DFT results

Within HISS, a Si dangling bond (backed by two Si and one O) with added O near the interface of HfO2/SiO2 on Si(001) (0.5 Å from the bottom SiO₂/Si(001) interface (interface 4), on the Si side) (remark: one site in one model; one charge is only metastable; a lower structure may be missing; the passivant also bonds to other atoms; includes a wider rearrangement of the stack; the same calculation in HSE06 missed its lab check) is found to have a thermodynamic transition level ε(0/-1) relative to the Si valence band maximum of -0.22 eV. Within TASK, interstitial O near the SiO₂/Si(110) interface (3.2 Å into the amorphous SiO2 from interface 1, bonded to 2 Si at charge 0, bonded to 1 H + 1 Si at charge -2) (remark: one site in one model; one charge is only metastable; its rebonding leaves an atom further out short of a bond; the defect moves or rebonds away from this site; not converged with the cell's size; the same calculation in HSE06 missed its lab check) is found to have a thermodynamic transition level ε(0/-2) relative to the Si valence band maximum of 1.20 eV and a thermodynamic transition level ε(-1/-2) relative to the Si valence band maximum of 1.02 eV.